Formula; Symmetry; Case; Method; Remark; Result
C6H3I3; P212121; at 1.5 GPa; r²SCAN; doubtful; conduction-band effective mass 2.26 mₑ
GaLuO3; P2/m; -; AM05; -; conduction-band effective mass 0.45 mₑ
HgCd4O5; C2/m, #12; -; r²SCAN; doubtful: the average over energy may be far from the value at the Fermi level itself, and can even change the other way; density of states within about 0.2 eV of the Fermi energy 0.265 states/eV per atom
Zr5Si4; R-3m, #166; -; LDA; -; calculated band gap E_g 0.00 eV
ZnHg3STe3; R3m, #160; -; HSE; -; "stiffness matrix element C33 77.75 GPa; stiffness matrix element C44 12.96 GPa; ν_H 0.335; aggregate compressional wave velocity V_P 3.051 km s⁻¹; transverse acoustic velocity v_T in polycrystalline form 1.519 km s⁻¹; Debye characteristic temperature from elastic data 161.3 K"
C4H9N7; P21/m, #11; -; r2SCAN+rVV10; -; calculated smallest direct gap 5.446 eV
C4H11NO2Te; Pmn21, #31; -; HSE06+D3(BJ); -; conduction-band effective mass 0.93 mₑ
Zn2Pt2Co2ZrHf; P-4m2, #115; -; PBEsol+SOC; -; "density of states within about 0.2 eV of the Fermi energy 0.467 states/eV per atom; highest spin moment of any atom 0.903 Bohr magnetons; highest atom-resolved orbital moment m_L in absolute value 0.033 Bohr magnetons"